Computed values

A Ti atom (bonded to 6 N at 1.74 to 2.55 Å; bonded to the added N; 0.3 Å outside the electrode's outer plane) at N on O's site (2.1 Å into the amorphous HfO2 from the electrode's outer plane) in a stack of amorphous HfO2 between TiN(001) electrodes with 5.2 more O per nm² was studied in r2SCAN ΔSCF (remark: atoms' shifts narrowly missed their lab check; one small model of the interface; the stack has a lower, rebuilt form), where its core-level Ti 2p binding-energy shift (relative to the same atom without the defect) equals -0.77 eV.
Within PBEsol ΔSCF on r2SCAN geometries, a H interstitial defect (Hᵢ) in anatase titanium(IV) oxide (charge +1, atom: Ti with 6 O at 1.90 to 2.18 Å, 2.6 Å from the defect) (remark: such values missed their lab check, which had only other elements) is found to have a core-level Ti 2p binding-energy shift (relative to the perfect crystal) of 0.14 eV.